First-principles data

- dissociation step *Al(CH3)2Cl2 → *Al(CH3)Cl2 + *CH3 on the (110) facet of CoAl terminated by both Al and Co: r²SCAN+rVV10//rev-vdW-DF2 (remark: this method puts whole depositions too far uphill; a bond is so stretched that an adsorbate may be little more than its pieces; a pose with a barely broken bond is lower; the slab's lower magnetic state isn't used) ΔrE for separately adsorbed species -0.02 eV
- dried amorphous SiO2, with strained, exposed Si and 1.4 free OH per nm², Si atom (in C8H11O2Si; bonded to 2 O and C, and to O of the surface) of reacted SiPh(OMe)3 (split into C8H11O2Si (on O) and CH3O (on Si)), coverage 0.69 per nm²: r²SCAN ΔSCF on r²SCAN+rVV10 geometries (remark: its lab check passed, but had no case like this; one small patch, and a learned potential made the glass; the surface is metastable, as it has a lower form; other products may be lower) Si 2p3/2 XPS binding energy referred to the vacuum level of the surface before adsorption and calibrated to a single measured peak 106.75 eV, Si 2p3/2 binding energy shift relative to the substrate peak -2.06 eV, ΔBE_initial(Si 2p3/2) vs. substrate peak -2.02 eV, ΔBE_final(Si 2p3/2) vs. substrate peak -0.04 eV